[HSE06 on r2SCAN geometries] amorphous In-Zn oxide (In:Zn = 2:1), O atom (bonded to 2 In and 2 Zn; 3.20 Å from the defect) at two interstitial H from a split H2 (charge 0; as one H on metal and a hydroxyl; the metals nearest to either H are Zn at 1.8 Å, In at 2.0 Å, Zn at 2.5 Å, In at 2.6 Å and In at 2.6 Å) (remark: such values missed their lab check; a learned potential made the glass): nuclear quadrupole coupling constant C_Q of ¹⁷O = 1.92 MHz
[LAK on r2SCAN geometries] amorphous phase of In-Ga-Zn-O with 2:1:2 cation stoichiometry, O atom (bonded to 1 In and 3 Zn; 3.35 Å from the defect) at interstitial H (charge -1; as H on metal; nearest metals Zn at 1.6 Å, In at 1.9 Å, Ga at 3.4 Å, Zn at 3.5 Å and Zn at 3.5 Å) (remark: such values missed their lab check; a learned potential made the glass; usually not the lowest form at this charge; the sign means little, as η is near 1): nuclear quadrupole coupling constant C_Q of ¹⁷O = -3.06 MHz